{"formula": "Ta2CSb", "sg": "P63/mmc, No. 194", "xc": "RPA@r2SCAN", "heat of formation [eV atom⁻¹]": -0.42}
{"formula": "TiVW6", "sg": "P4/mmm", "xc": "r²SCAN", "density [g/cc]": 16.12, "mean nearest-neighbour distance [Å]": 2.713, "cell parameter a [Å]": 4.436, "c [Å]": 6.292, "average distance from the W site to its 8 nearest neighbors [Å]": 2.719}
{"formula": "MgYNS", "sg": "P4/mmm, No. 123", "xc": "LAK", "reciprocal of the direction-averaged inverse hole effective mass [m_e]": 0.413}
{"formula": "Al8PAs5Sb2", "sg": "R3m, No. 160", "xc": "PET-OMAD-S+D3(BJ) (machine-learned potential)", "lowest ω_opt(Γ) (< 0 if imaginary) [cm-1]": 31.31, "isotropic average of the lattice thermal conductivity tensor at room temperature [W/m-K]": 18.74, "phonon thermal conductivity κ_ph in the plane normal to c at room temperature [W/m-K]": 22.48, "lattice thermal conductivity in the c direction at room temperature [W/m-K]": 11.26, "lattice thermal conductivity (κ_xx + κ_yy + κ_zz)/3 at room temperature with one isotope per element [W/m-K]": 18.85}
{"formula": "Ti2Pt2S6TeSe", "sg": "Cm", "xc": "LDA", "remark": "doubtful: it includes the strain energy of another functional's geometry", "heat of formation [eV atom⁻¹]": -0.87}
{"formula": "RaAgSF", "sg": "P4/nmm, No. 129", "xc": "PET-MAD-S 1.6 (machine-learned potential)", "isotropic shear modulus μ (Hill approximation) [GPa]": 18.01, "aggregate Young's modulus Y (VRH) [GPa]": 48.16, "C11 [GPa]": 86.31, "C12 [GPa]": 27.26, "C13 [GPa]": 39.62, "C33 [GPa]": 60.73}
{"formula": "YAuNi", "sg": "Imma, No. 74", "case": "lattice fixed to that of YPtNi", "xc": "r²SCAN", "mean nearest-neighbour distance [Å]": 2.703, "average distance from the Au site to its 12 nearest neighbors [Å]": 2.845}
{"formula": "antiperovskite Sr3SnO", "sg": "Pm-3m, No. 221", "case": "[001] axis strained uniaxially by +0.8%", "xc": "GGA-PBEsol", "lowest ω_opt(Γ) (< 0 if imaginary) [cm-1]": 83.94}